Calculations on MgI2O6 (P21) with DFT-LDA yield a hole mass (harmonic mean over directions) of 2.136 m_e.

With DFT-LDA, we obtain for a 2D sheet of GaSe (+1% uniaxial strain along the shortest lattice vector) (remark: doubtful) a hole mass (harmonic mean over directions) of 3.036 m_e.

With PBE+D3(BJ), we obtain for HgAgAsS3 (Cc) (+1% equibiaxial strain in (001), other strain components zero) (remark: doubtful) a hole mass (harmonic mean over directions) of 1.225 m_e.

With DFT (PBE), we obtain for Be10ZnCdO12 (P1) (+2% biaxial strain in the (010) plane) (remark: doubtful) a hole mass (harmonic mean over directions) of 1.636 m_e.

With optB88-vdW, we obtain for TiCl4 (P2/c) (remark: doubtful) a hole mass (harmonic mean over directions) of 2.336 m_e.

Calculations on Zn2SSe (P3m1) with PBE+D3 yield a hole mass (harmonic mean over directions) of 0.345 m_e.

With DFT (PBEsol), we obtain for CdZn3Se2Te2 (Pm) (-2.4% biaxial strain in the (001) plane) (remark: doubtful) a hole mass (harmonic mean over directions) of 0.471 m_e.

With r2SCAN+D4, we obtain for LiRbIBr (R3m) a hole mass (harmonic mean over directions) of 1.058 m_e.

With DFT (PBE), we obtain for TiHfSr2O6 (I4/m) (remark: doubtful) a hole mass (harmonic mean over directions) of 1.701 m_e.

With DFT (PBE), we obtain for SnNa2Cl6 (Fm-3m) (remark: doubtful) a hole mass (harmonic mean over directions) of 1.494 m_e.

Calculations on ScGaN2 (R-3m) with DFT (PBEsol) yield a hole mass (harmonic mean over directions) of 0.644 m_e.

With DFT (PBEsol), we obtain for GaAlZnSe4 (I-4) a hole mass (harmonic mean over directions) of 0.334 m_e.

With r2SCAN+rVV10, we obtain for Re2O4Cl5 (P1) (-0.75% biaxial strain in the (001) plane) (remark: doubtful) a hole mass (harmonic mean over directions) of 5.463 m_e.

With DFT (PBEsol), we obtain for VNbO5 (Cm) (at 16 GPa) a hole mass (harmonic mean over directions) of 1.776 m_e.

With SCAN, we obtain for cubic perovskite TiBaO3 (+1.2% isotropic strain within the (001) plane) (remark: doubtful) a hole mass (harmonic mean over directions) of 1.218 m_e.

With DFT (PBEsol), we obtain for GaSc2YN4 (I-4m2) a hole mass (harmonic mean over directions) of 0.292 m_e.

Calculations on BiRbS2 (R-3m) with PBE+D3(BJ) yield a hole mass (harmonic mean over directions) of 0.954 m_e.

Calculations on SnGeSi2O8 (Cmmm) (-0.8% biaxial strain in the (001) plane) with optB88-vdW yield a hole mass (harmonic mean over directions) of 1.423 m_e.

Calculations on zinc-blende AlP (F-43m) (+0.8% isotropic strain within the (001) plane) with PBEsol+D3(BJ) yield a hole mass (harmonic mean over directions) of 0.407 m_e, an energy relative to the unstrained cell of 0.950 meV/atom and a mean in-plane stress, positive in tension of 0.978 GPa.

With DFT (r2SCAN), we obtain for a 2D sheet of TiZrSnS6 a hole mass (harmonic mean over directions) of 0.301 m_e.

Calculations on CuLiHBr (R3m) with DFT (PBE) (remark: doubtful) yield a hole mass (harmonic mean over directions) of 2.753 m_e.

Calculations on a 2D sheet of Ge2S3Se (using the Sn2S3Se cell parameters) with GLLB-SC yield a hole mass (harmonic mean over directions) of 0.551 m_e.

With DFT (r2SCAN), we obtain for Sr2OCl2 (Cmmm) (at 3 GPa) (remark: doubtful) a hole mass (harmonic mean over directions) of 2.102 m_e.

With DFT-LDA, we obtain for TaScO4 (I-4m2) a hole mass (harmonic mean over directions) of 1.868 m_e.